Computed values

| Formula | Symmetry | Functional | Remark | B/G | Longitudinal wave speed c_L [km s⁻¹] | Transverse elastic wave velocity v_t [km s⁻¹] | Debye sound velocity v_D [km s⁻¹] | Debye temperature (Θ_D) [K] | Minimum phonon thermal conductivity [W/m·K] |
|---|---|---|---|---|---|---|---|---|---|
| monoclinic LaAcO4 | Cm | r²SCAN | - | 2.42 | 5.07 | 2.62 | 2.93 | 343 | 0.89 |
| BaZrN2 | P4/nmm | r²SCAN | - | 2.53 | 5.31 | 2.70 | 3.03 | 342 | 0.86 |
| CaSb3Se6 | P21/m | r2SCAN+rVV10 | metallic, and in good metals electrons carry most of the heat | 2.30 | 3.16 | 1.66 | 1.86 | 184 | 0.40 |
| SrYPd2In4 | Amm2 | r²SCAN | metallic, and in good metals electrons carry most of the heat | 2.41 | 3.84 | 1.99 | 2.22 | 232 | 0.53 |